First-principles data

Calculations on CH2CH* dissociation to C2H2* + H* on the (110) face of the γ phase of TiAl, Al-terminated with rev-vdW-DF2 (remark: not checked against measurements) yield a reaction energy with each species adsorbed separately of -0.62 eV.
Calculations on the reaction Si(nBu)(OH)3 → C4H11O3Si* + H* (by O-H scission, opening one of the surface's Si-O bonds; Si(nBu)(OH)3 = butyltrihydroxysilane) on methylated a-SiO2 representing SiOCH, with surface densities of 2.8 nm⁻² for Si-CH3 and 1.4 nm⁻² for OH (lateral cell area: 1.45 nm²) with optB88-vdW//r²SCAN+rVV10 (remark: not checked against measurements; one patch of a glass that a learned potential made; the slab may have a lower form) yield a final-state energy with products adsorbed, relative to reactants at infinite separation of -1.55 eV.
With r²SCAN+rVV10, we obtain for the etch step (*Cl)2(*O)(*OH)TiCl2 → the surface without it + TiCl4(g) (TiCl4 leaving; once the site has reacted with 4 HCl) on clean anatase TiO2 (101) slab (lateral cell area of 1.16 nm²) (remark: not checked against measurements) an energy of reaction with the products at infinite separation of 1.82 eV, an E_rxn to the adsorbed product state of 1.16 eV and a reaction energy of the product desorption step of 0.67 eV.
With rev-vdW-DF2, we obtain for the reaction CH3CH2CH2CH2* → CH3CH2CH2CH* + H* on Si-terminated C49-TiSi2(021) (axes a < c < b) (remark: not checked against measurements) a reaction energy with each species adsorbed separately of 0.47 eV.
With optB88-vdW//rev-vdW-DF2, we obtain for the elementary step SiCl2F* → SiCl2* + F* on the Ru/Si-terminated (110) surface of RuSi in the CsCl structure type (remark: not checked against measurements) a reaction energy with each species adsorbed separately of 0.62 eV.
With optB88-vdW//rev-vdW-DF2, we obtain for SiF3I* → SiF3* + I* on Ni/Si-terminated NiSi(111) (remark: not checked against measurements) a reaction energy with each species adsorbed separately of -1.53 eV.
Calculations on the reaction [C2H5O]* + HfCl4 → Cl* + [C2H5O]HfCl3 at a full inhibitor layer of ethanol (bound by EtOH + OH* → C2H5O* + H2O; 5.9 per nm²) on a-HfO2 slab with 6.7 surface OH per nm² (lateral cell area: 1.19 nm²) with rev-vdW-DF2//r²SCAN+rVV10 (remark: not checked against measurements; in the adsorbed product the ligand only bridges to the surface; one patch of a glass that a learned potential made) yield a final-state energy with products adsorbed, relative to reactants at infinite separation of -0.74 eV.
Calculations on the reaction AlH2(iPr-amd)* → AlH(iPr-amd)* + H* on Al/Ni-terminated NiAl(110) (iPr-amd: N,N'-diisopropylacetamidinate) with r²SCAN+rVV10//rev-vdW-DF2 (remark: this method puts whole depositions too far uphill) yield a reaction energy with each species adsorbed separately of -0.21 eV.
With optB88-vdW//rev-vdW-DF2, we obtain for the reaction Ta(NH2)F3* → Ta(NH)F3* + H* on N-terminated ε-TaN(10-11) (remark: this method puts whole depositions too far uphill) a reaction energy with each species adsorbed separately of -1.12 eV.
Calculations on the reaction O-H* + MoO2Br2 → O-MoOBr2(OH)* on Cu2O(100) with 5.6 bridging OH per nm² (a model of copper's native oxide) (1.43 nm² cell) with rev-vdW-DF2//r²SCAN+rVV10 (remark: not checked against measurements) yield an energy of the adsorbed products relative to the separated reactants, with surface annealing of -1.18 eV.
Calculations on Si3H8* + F* → SiH3SiH2SiH2* + HF* on Si-terminated RhSi(011) (MnP-type, b < a < c) with rev-vdW-DF2 (remark: not checked against measurements) yield a reaction energy with each species adsorbed separately of 0.40 eV.
With r²SCAN+rVV10, we obtain for the reaction NMe2* + H* → HNMe2 (ligand's removal by adsorbed hydrogen; following HNMe2 → NMe2* + H*) on bare Ir(111) facet (1.02 nm² slab cell) (remark: not checked against measurements) an E_rxn to fully separated products of 1.25 eV, a reaction energy ΔE before by-product desorption, products adsorbed of -0.45 eV and an E_des (product) of 1.71 eV.